Relaxed structures from a DFT study of the aqueous cleavage of the Si-O bond of Si(OH)F2-OSiH3 (a cluster model of SiO2) by acid hydrolysis with H3O⁺; 6 further explicit waters

They can include metastable forms and fragments. Learned potentials proposed many of the starting structures.

The reactants' complex (2 F, 19 H, 9 O and 2 Si atoms, charge +1, singlet), relaxed in B3LYP-D4 in a continuum of water:
32
pbc="F F F"
O -0.84 0.454 -1.889
Si -0.302 -0.895 -2.558
F -0.583 -0.858 -4.129
F 1.303 -0.941 -2.472
O -0.887 -2.24 -1.947
Si -1.378 -3.434 -0.914
O 0.519 1.346 2.718
O 2.196 -1.178 0.263
O -2.047 0.382 0.338
O -1.165 2.878 1.161
O 0.671 2.558 -0.937
O 2.176 1.387 0.814
O -0.208 -1.136 1.721
H -1.367 0.419 -0.995
H -0.218 -3.88 -0.112
H -1.896 -4.549 -1.737
H -2.444 -2.902 -0.038
H -0.165 1.947 2.341
H 1.538 1.404 1.649
H 0.609 -1.303 1.202
H 2.947 -1.69 0.606
H 2.178 -1.342 -0.695
H -1.463 -0.21 0.871
H -1.885 1.284 0.698
H -0.563 3.026 0.4
H -1.641 3.71 1.305
H 0.185 1.863 -1.439
H 1.054 3.16 -1.595
H 2.255 0.411 0.558
H 1.658 1.855 0.07
H 0.171 0.438 2.557
H -0.408 -1.962 2.186

The products' complex (2 F, 19 H, 9 O and 2 Si atoms, charge +1, singlet), relaxed in B3LYP-D4 in a continuum of water:
32
pbc="F F F"
O 0.734 -1.867 0.38
Si -0.768 -2.252 -0.044
F -0.691 -3.706 -0.697
F -1.688 -2.407 1.257
O -1.252 0.937 2.069
Si -2.104 0.3 3.344
O 0.087 1.886 -1.957
O -1.938 1.222 -0.476
O -1.495 -1.313 -1.128
O 2.252 1.495 -0.582
O 1.312 0.336 1.681
O 2.468 -0.982 -1.684
O 0.268 -0.31 -3.223
H 0.951 -1.058 0.938
H -1.386 -0.867 3.909
H -2.278 1.323 4.406
H -3.435 -0.1 2.833
H -0.708 1.73 -1.345
H 0.929 1.853 -1.385
H -0.42 -0.816 -2.746
H -0.273 0.77 1.999
H -1.765 1.208 0.506
H 1.114 -0.637 -2.832
H -1.74 -0.368 -0.906
H 2.999 2.111 -0.651
H 2.535 0.649 -1.016
H 1.744 0.875 0.971
H 1.936 0.293 2.423
H 3.259 -1.496 -1.911
H 2.011 -1.48 -0.974
H -2.801 1.643 -0.612
H 0.145 1.028 -2.547

An intermediate (2 F, 19 H, 9 O and 2 Si atoms, charge +1, singlet), relaxed in B3LYP-D4 in a continuum of water:
32
pbc="F F F"
O -2.009 0.893 1.203
Si -1.509 1.488 -0.267
F -2.22 2.999 0.012
F -2.451 1.261 -1.58
O -0.01 2.145 -0.542
Si 0.481 3.697 -0.894
O 1.049 -0.843 -2.328
O 2.134 0.641 0.535
O 1.36 -1.587 1.521
O -0.998 -1.278 2.501
O -1.71 -2.489 0.031
O -0.755 -0.151 -0.537
O 0.976 -3.02 -0.61
H -2.541 1.506 1.733
H 0.337 4.576 0.289
H -0.301 4.236 -2.03
H 1.91 3.596 -1.266
H 1.665 -0.674 1.154
H 0.79 -0.891 -3.262
H 1.244 -2.2 0.716
H 1.868 -0.32 -2.31
H 1.379 1.148 0.163
H 1.104 -2.372 -1.342
H -0.1 -0.311 -1.276
H -1.084 -1.218 3.465
H 0.436 -1.46 1.949
H -1.665 -2.409 1.003
H -0.877 -2.948 -0.21
H -1.384 -0.446 2.126
H -1.228 -1.028 -0.333
H 2.55 1.229 1.183
H 1.56 -3.772 -0.796

An intermediate (2 F, 19 H, 9 O and 2 Si atoms, charge +1, singlet), relaxed in B3LYP-D4 in a continuum of water:
32
pbc="F F F"
O -0.748 1.397 1.413
Si -0.406 1.766 -0.193
F -1.857 1.014 -0.645
F 1.137 2.423 0.298
O -0.852 3.238 -0.801
Si -2.162 3.823 -1.61
O -0.234 -1.702 -1.799
O 2.881 0.585 1.305
O 1.671 -1.65 1.492
O -0.829 -1.228 1.936
O -2.048 -2.426 -0.186
O 0.413 0.684 -1.201
O 1.882 -2.955 -0.807
H -0.093 1.734 2.043
H -3.391 3.729 -0.783
H -2.374 3.094 -2.885
H -1.889 5.249 -1.908
H 2.138 -0.729 1.411
H 0.568 -2.232 -1.508
H 1.771 -2.146 0.623
H -1.016 -1.992 -1.176
H 3.231 0.871 2.163
H 2.717 -2.8 -1.281
H -0.012 -0.72 -1.578
H -1.11 -1.418 2.845
H 0.673 -1.506 1.68
H -2.914 -2.029 -0.371
H -1.732 -2.006 0.653
H -0.906 -0.243 1.812
H 1.377 0.779 -1.222
H 2.303 1.318 0.995
H 1.808 -3.921 -0.716

An intermediate (2 F, 19 H, 9 O and 2 Si atoms, charge +1, singlet), relaxed in B3LYP-D4 in a continuum of water:
32
pbc="F F F"
O 1.163 -1.861 0.803
Si -0.481 -1.999 0.646
F -0.347 -3.338 -0.319
F -1.342 -2.793 1.776
O -0.666 -0.499 1.881
Si -1.679 -0.387 3.24
O -0.193 1.743 -2.594
O 0.397 1.697 1.153
O -1.29 -1.141 -0.507
O 2.049 1.596 -0.982
O -1.885 1.503 -0.4
O 2.299 -1.091 -1.616
O -0.018 -0.751 -2.775
H 1.497 -1.213 1.44
H -1.203 -1.323 4.276
H -1.55 1.015 3.689
H -3.064 -0.69 2.831
H -0.904 1.809 -1.915
H 0.638 1.892 -2.083
H -0.587 -1.017 -1.984
H -0.19 0.374 1.6
H 1.076 1.661 0.427
H 0.929 -0.938 -2.468
H -1.585 -0.208 -0.342
H 2.858 2.13 -0.991
H 2.319 0.678 -1.217
H -2.747 1.886 -0.175
H -1.249 1.84 0.267
H 3.037 -1.607 -1.977
H 2.048 -1.508 -0.759
H 0.771 2.237 1.866
H -0.101 0.306 -2.789
